Simulation summary

With r2SCAN+rVV10, we obtain for ZrCoBi(110) covered by Gd₃NbO₇(100) an interfacial work of separation of 1.50 J/m2, a d_min (film–substrate) of 1.99 Å and an interface dipole Δ of -1.84 eV.
With r2SCAN+rVV10, we obtain for CdAs₂O₆(101̄1) covered by GaSe(0001) [P6₃/mmc] an interfacial work of separation of 0.32 J/m2, a d_min (film–substrate) of 2.96 Å and an interface dipole Δ of -0.47 eV.
Calculations on cubic ZrO₂(110) covered by Ti₅Te₄(100) with r2SCAN+rVV10 (remark: this method failed a lab check: work of separation) yield an interfacial work of separation of 0.75 J/m2.
Calculations on PrB₆(111) covered by LaMg₃(110) with r2SCAN+rVV10 yield an interfacial work of separation of 1.72 J/m2, a d_min (film–substrate) of 2.39 Å and a contact potential difference Φ(LaMg₃) − Φ(PrB₆) of -0.36 eV.